Compound	Symmetry	Case	Functional	Remark	Result
HBr-adsorbed Cu₂O(111) (surface density 4.8 HBr nm⁻², no preadsorbed species)	-	removal of one surface atom as CuBr(g), surface area of 1.24 nm² per cell	r²SCAN+rVV10	not checked against measurements; a rebuilt layer, which a real surface needn't reach; an upper bound	energy of removal at the most favourable site found, using surface ligands where any are needed 3.13 eV
2H-MoTe2 (P63/mmc) with Re on 12.5% of the Mo sites (1.6×10²¹ cm⁻³)	-	bulk layered crystal, periodic array of neutral dopants, at the undoped r2SCAN+rVV10 lattice, site symmetry mm2, no spin-orbit coupling	HSE06 on r²SCAN+rVV10 geometries	not checked against measurements; another form is close in energy, and other methods may prefer it	total spin moment per impurity 1 μ_B; local magnetic moment of Re 0.44 μ_B; spin moment on the atoms adjacent to Re -0.05 μ_B
monoclinic gallium oxide	-	P_O, on O bonded to 3 Ga at 1.91 Å on average, magnetization 1 μB per cell at charge 0 and 0 μB per cell at charge -1	r²SCAN	one charge is never the lowest (negative U); the host also self-traps holes; such energies were too low in their lab check	vertical emission energy for radiative capture of a hole by the defect in charge state -1 0.98 eV
diamond(100)-(2×1), with one H on each dimer atom, after replacing 11.9 H per nm² by Cl	-	removal of one surface atom as CCl2(g), surface area of 1.01 nm² per cell	HSE06//r²SCAN+rVV10	not checked against measurements; an upper bound	energy of removal at the most favourable site found, using surface ligands where any are needed 5.48 eV
F occupying the oxygen site in amorphous 5:1:3 In-Ga-Zn oxide	-	threefold O site in the pristine host, with Zn at 1.99 Å and In at 2.05 and 2.09 Å	HSE06 (relaxed in HSE06)	a learned potential made the glass; not checked against measurements; one site in one model	Fermi level, counted upwards from the conduction band minimum, at which the ion takes two electrons and parts into a neutral O vacancy and a distant ion (charge +1) 0.46 eV
diffusion of the pair of substitutional Pt and a vacancy on Ni sites along the Σ5 (310)[001] symmetric tilt grain boundary in CsCl-type NiAl	-	-	GGA-PBEsol	not checked against measurements; a lower path may exist	activation energy for migration along [001] 1.71 eV
α-cristobalite SiO2(101) with 4.9 single silanols per nm²	-	reaction O-SiHCl2* + N2O → O-SiCl2(OH)* + N2 (oxidant's insertion; following O-H* + SiHCl3 → O-SiHCl2* + HCl; the grafted Si is bonded to one O of the surface), 1.63 nm² cell	r²SCAN+rVV10	-	calculated energy gap of the reacted thin slab including surface states once any gaseous product has left 6.46 eV
Ge(111):H (1 H per top Ge)	-	etch step (*Ge)SiF3 + HCl(g) → *GeH + SiClF3(g) (HCl breaking the last Si-Ge back bond), simulation cell of 1.25 nm²	HSE06-D3(BJ)//r²SCAN+rVV10	its k-points omit Γ, so the gap may be too wide	calculated E_gap (thin slab, incl. surface states, before reaction) 1.82 eV; pre-reaction highest occupied energy level of the slab with respect to vacuum -5.27 eV; vacuum-aligned LUMO level of the starting slab -3.45 eV; calculated E_g of the thin slab at the TS, surface states included 1.82 eV; calculated thin-slab E_gap incl. surface states after reaction and desorption of any volatile product 1.82 eV; position of the slab's highest occupied electronic level after the step and loss of any gaseous product (vacuum level set to zero) -4.87 eV
the reaction CCC* → C2* + C* on Ni(111)	-	-	harmonic transition-state theory on RPBE//rev-vdW-DF2	the surface itself rearranges; a lower minimum than the products' lies just after the saddle	log10 of the site-normalized backward rate constant in s⁻¹ at unit coverages, 300 °C 2.2
BaTiO₃ perovskite with 1 Mg on Ti sites and 1 oxygen vacancy per 8 f.u.	-	zero-stress geometry with Cm symmetry, lowest-energy atomic arrangement found, axes chosen so that a_pc ≤ b_pc ≤ c_pc	DFT-LDA	not checked against measurements; includes local shifts around the defects	mean Ti polar displacement along the a axis 0.029 Å; average b-axis polar displacement of titanium atoms 0.029 Å; mean polar off-centring of titanium along the c axis 0.047 Å
Zn(C2H5)2 adsorbed on W(110)	-	-	detailed balance with unit sticking on rev-vdW-DF2	this method missed its lab check on binding energies; some starts fell apart, so it may be short-lived	base-10 logarithm of the desorption rate constant in s⁻¹ at 200 °C -1.8; base-10 logarithm of the desorption rate constant in s⁻¹ at 300 °C 1.5; base-10 logarithm of the desorption rate constant in s⁻¹ at 400 °C 3.7
4H-silicon carbide	No. 186	Nb_Si, 4H, site Si_k, charge 0, 2S = 1, n_def = 1 × 10²⁰ cm⁻³, directional avg.	HSE06 (partly with r²SCAN force constants) + T-matrix and Boltzmann transport	the same calculation in r2SCAN missed its lab check; leaves out scattering by the defect's spin or reorientation; rough, as its electronic state depends on the k-points; the force constants are rough	thermal conductivity (lattice part, 200 K) 175 W m-1 K-1; thermal conductivity (lattice part, 400 K) 106 W m-1 K-1; thermal conductivity (lattice part, 600 K) 79.2 W m-1 K-1
bare Ru(0001)	-	surface Ru atom (bonded to 9 Ru, and to C of the adsorbate; level with the adsorbate-free surface's top heavy atom) beside intact adsorbed ZrCp(NMe2)3, coverage 0.99 per nm²	r²SCAN on r²SCAN+rVV10 geometries	partly dissociated, with a bond stretched by over 18%	Ru Bader charge (ground state) 0.01 e; Bader charge on Ru in the core-hole state, including the charge of the hole -0.27 e
zinc-blende SiGe	F-43m	Pd on Si's site, an ordered alloy, charge -1, spin 1/2, about C1 symmetry, nucleus: Si with 4 Ge at 2.39 to 2.41 Å, 3.91 Å from the atom with the most spin	r²SCAN on HSE06 geometries	not the lowest state that a search found; the ground state is unsure; sensitive to the k-mesh; rough, as it's sensitive to the k-mesh; the isotropic part lacks core polarization	isotropic ²⁹Si hyperfine parameter A_iso -28.9 MHz; ²⁹Si anisotropic hyperfine parameter b (with A∥ = a + 2b) -3.16 MHz
rhombohedral yttrium oxyfluoride	No. 166	Pb_Y, chemical potentials referenced to the elemental phases	rev-vdW-DF2 with HSE06 band edges	not checked against measurements	formation energy for E_F in the middle of the band gap 6.86 eV; energetically most favorable charge state, Fermi level halfway between VBM and CBM -1 e
bulkward diffusion of O at ε-TaN(101̄1) (N termination)	-	9.5 at./nm² of adsorbed O (8 per simulation cell), weakest-bound atom migrating from the shallower (≤ 2.15 Å) to the deeper (2.15–4.3 Å) subsurface region, most stable site in each, others as surface spectators	r²SCAN+rVV10 on rescaled rev-vdW-DF2 geometries	not checked against measurements; the layer reconstructs the surface, and other reconstructions may be lower; a whole plane shifted sideways, so it may depend on the slab's size; the saddle leads to a state with a displaced host atom	overall energy barrier without zero-point correction 2.49 eV
hydroxylated α-Al2O3(0001), with 15.3 bridging OH per nm²	-	band of the C-C stretch of CH2 bonded to C and Si (mixed with the C-C stretch of CH3 bonded to C; rock of CH3 bonded to C; the lower in wavenumber of 2 such; one mode per cell) at the reacting site after the step O-H* + Si(nPr)Cl3 → O-Si(nPr)Cl2* + HCl, 1.4 nm² cell	rev-vdW-DF2	not checked against measurements; the product may have lower forms	I_IR per cell (E ⊥ surface) 20 km/mol
bare NiSi (010) substrate (Pnma axes, b < a, c)	-	C atom (bonded to H, 2 C and Co, and to Ni of the surface) of intact adsorbed CoCp2, surface concentration Γ = 0.89 nm⁻²	RPBE ΔSCF on r²SCAN+rVV10 geometries	not checked against measurements; the thin slab distorts; the surface is metastable, as it has a lower form; partly dissociated, with a bond stretched by over 18%; a bond of the surface opens	shift in C 1s core ionisation energy (binding energy plus adsorbate-free surface work function) relative to carbon attached to 4 H in CH₄ gas -1.69 eV
diffusion of the interstitial F along the (114)[1-10] symmetric tilt grain boundary in C11b WSi2	-	-	GGA-PBEsol	not checked against measurements; some host atoms leave their sites in the lowest form	ΔE_seg (reference: same defect in bulk WSi₂, negative = segregation favored) -3.30 eV
ditungsten carbide	No. 162	Mg diffusion via vacancies, replacing tungsten, with a tungsten-site vacancy as its partner	PBEsol on r²SCAN geometries	not checked against measurements	impurity–vacancy binding energy (positive if attractive) 0.06 eV
interphase-boundary diffusion of Ir along coincidence-matched Rh(111)/Al-terminated α-Al₂O₃(0001)	-	periodic interface cell with 3:1 surface cells, 30° between the lattices, Al₂O₃ strain -2.2% × -2.2%	GGA-PBEsol	the same calculation in r2SCAN missed its lab check; an idealized interface; the cell's two interfaces act on each other across the thin layer	energy of the segregated solute minus that at its most stable site in bulk Rh -0.04 eV
aqueous cleavage of the Al-O bond of Al(OH)2(H2O)-OSi(OH)3 (a cluster model of a silicate of Al) by acetic acid	-	with 3 more explicit water molecules and 1 mol dm⁻³ etchant, entering group attaches to the metal first, not the most favourable route found	ωB97M-V/C-PCM//B3LYP-D4	this method missed its lab check; the metal has fewer neighbors than in many solids, so may react far more easily than its film; the metal may hold too few waters; ωB97M-V's barriers on metals are below measured ones; forms with a further bridge, which can be much lower, were left out	Gibbs free energy barrier at 25 °C (largest rise from the reactants or any preceding minimum) 58.8 kJ/mol
boron phosphide	No. 216	Zr on B's site at the coherent twin boundary on (111), rotational twin, defect charge q = +1	HSE06 on r²SCAN geometries (VASP)	not checked against measurements; uncertain by about 0.005 eV from the potential step across the fault	dopant segregation energy at the site closest to the fault plane, taken from the side of the polar fault with the lower dopant energy, negative values meaning segregation is favored 0.245 eV; minimum segregation energy over sites near the planar fault, for the side of the polar fault on which the defect has the lower energy, negative if bound to the fault -0.071 eV
amorphous In-Ga oxide (In:Ga = 2:1)	-	In atom (with a share of the trapped electrons; neighbours O at 2.06, 2.08, 2.29, 2.29 and 2.55 Å; nearest metal In at 2.83 Å; 2.67 Å from the defect) at interstitial H (charge -1; as a hydroxyl; nearest metals Ga at 2.5 Å, In at 2.6 Å, In at 2.7 Å, Ga at 2.8 Å and In at 3.5 Å)	r²SCAN	not checked against measurements; a learned potential made the glass; it may ionize in a larger cell; metals trap two of the electrons, and in HSE06 such forms are almost never as stable as charge +1; without the cell's charged background, about 0.2 eV higher per unit of positive charge; with the core hole its sign may differ	initial-state In 1s core-level shift (CLS) from the mean In binding energy in the defect-free film 0.17 eV; initial-state In 1s core-level binding energy shift relative to the same atom in the defect-free structure 0.61 eV